Simulation summary

compound, system, method, remark, transition level above valence band of amorphous La2O3 (0/-1) [eV]
defect complex of an oxygen vacancy and an added fluorine atom near the a-La2O3/a-SiO2 heterointerface, "depth in a-La2O3 = 2.4 Å, relative to interface 1", HISS, one site in one model; the glass itself may hold the carrier; includes a wider rearrangement of the stack; the same calculation in HSE06 missed its lab check, 4.78